Calculated properties

Q: What does GGA-PBE give for tetragonal Hf3NbO8 (P4/mmm, No. 123)?
A: The volume per atom is 10.8 Å³/atom.

Task: estimate the HSE06@PBE result for orthorhombic ordered Al0.5In0.5N (Pmma, No. 51).
Answer: theoretical E_gap 1.66 eV
In experiments on Al0.5In0.5N (alloy, wurtzite, P63mc), the optical gap is 2.56 eV (film, sputtered on sapphire, degenerate n-type 10^20-10^21 cm-3, Burstein-Moss shifted).